DFT results

Formula & Space group & System & Theory & Result \\
\hline
Na$_{3}$PoTe$_{2}$ & No. 63 & - & r²SCAN+rVV10, for the best-conducting or the mean polarisation & photon energy at which the imaginary part of the interband dielectric function reaches 1 (highest-conductivity polarization or polarization average) 4.66 eV; lowest plasmon energy (best-conducting or mean polarization) 3.92 eV \\
YBCl & Cmcm & - & r²SCAN+rVV10, for the best-conducting or the mean polarisation & photon energy at which the imaginary part of the interband dielectric function reaches 1 (highest-conductivity polarization or polarization average) 1.97 eV; lowest plasmon energy (best-conducting or mean polarization) 1.97 eV \\
ThAuSi & No. 187 & - & r²SCAN+rVV10, for the best-conducting or the mean polarisation & photon energy at which the imaginary part of the interband dielectric function reaches 1 (highest-conductivity polarization or polarization average) 0.55 eV; lowest plasmon energy (best-conducting or mean polarization) 15.10 eV \\
CaInSe$_{2}$ & No. 129 & - & r²SCAN+rVV10, for the best-conducting or the mean polarisation & photon energy at which the imaginary part of the interband dielectric function reaches 1 (highest-conductivity polarization or polarization average) 2.14 eV; lowest plasmon energy (best-conducting or mean polarization) 1.78 eV \\
MoP$_{2}$ & No. 36 & wavelength: 633, thickness: 10 & r²SCAN, for the best-conducting or the mean polarisation & photon energy at which the imaginary part of the interband dielectric function reaches 1 (highest-conductivity polarization or polarization average) 0.54 eV \\
Sr3Cu2O4Br2 & I4/mmm & - & r²SCAN, for the best-conducting or the mean polarisation & photon energy at which the imaginary part of the interband dielectric function reaches 1 (highest-conductivity polarization or polarization average) 1.60 eV; lowest plasmon energy (best-conducting or mean polarization) 1.60 eV \\
Rb$_{3}$BrF & No. 156 & - & r²SCAN, for the best-conducting or the mean polarisation & photon energy at which the imaginary part of the interband dielectric function reaches 1 (highest-conductivity polarization or polarization average) 6.68 eV; lowest plasmon energy (best-conducting or mean polarization) 1.65 eV \\
AgHg$_{2}$SbF$_{6}$ & No. 148 & - & r²SCAN+rVV10, for the best-conducting or the mean polarisation & photon energy at which the imaginary part of the interband dielectric function reaches 1 (highest-conductivity polarization or polarization average) 1.02 eV; lowest plasmon energy (best-conducting or mean polarization) 3.52 eV \\
Na$_{4}$SnSb$_{3}$ & No. 25 & - & r²SCAN+rVV10, for the best-conducting or the mean polarisation & photon energy at which the imaginary part of the interband dielectric function reaches 1 (highest-conductivity polarization or polarization average) 3.30 eV; lowest plasmon energy (best-conducting or mean polarization) 1.45 eV \\
CaPb$_{2}$AuO$_{6}$ & No. 65 & - & r²SCAN, for the best-conducting or the mean polarisation & photon energy at which the imaginary part of the interband dielectric function reaches 1 (highest-conductivity polarization or polarization average) 0.32 eV; lowest plasmon energy (best-conducting or mean polarization) 1.39 eV \\
2H-NbSe$_{2}$ & - & - & r²SCAN, for the best-conducting or the mean polarisation & photon energy at which the imaginary part of the interband dielectric function reaches 1 (highest-conductivity polarization or polarization average) 0.96 eV \\
K$_{2}$Hf$_{3}$Se$_{6}$ & No. 12 & - & r²SCAN+rVV10, for the best-conducting or the mean polarisation & photon energy at which the imaginary part of the interband dielectric function reaches 1 (highest-conductivity polarization or polarization average) 2.18 eV; lowest plasmon energy (best-conducting or mean polarization) 1.46 eV \\
Sr3Mg2Au2Te2 & R-3m & - & r²SCAN+rVV10, for the best-conducting or the mean polarisation & photon energy at which the imaginary part of the interband dielectric function reaches 1 (highest-conductivity polarization or polarization average) 0.36 eV; lowest plasmon energy (best-conducting or mean polarization) 10.07 eV \\
W$_{2}$O$_{2}$BrCl$_{3}$ & No. 8 & - & r²SCAN+rVV10, for the best-conducting or the mean polarisation & photon energy at which the imaginary part of the interband dielectric function reaches 1 (highest-conductivity polarization or polarization average) 3.21 eV; lowest plasmon energy (best-conducting or mean polarization) 2.62 eV \\
Lu2PBr2 & P-3m1 & - & r²SCAN+rVV10, for the best-conducting or the mean polarisation & photon energy at which the imaginary part of the interband dielectric function reaches 1 (highest-conductivity polarization or polarization average) 2.64 eV; lowest plasmon energy (best-conducting or mean polarization) 1.79 eV \\
Y$_{2}$SbO$_{2}$ & No. 164 & - & r²SCAN+rVV10, for the best-conducting or the mean polarisation & photon energy at which the imaginary part of the interband dielectric function reaches 1 (highest-conductivity polarization or polarization average) 0.91 eV; lowest plasmon energy (best-conducting or mean polarization) 2.57 eV \\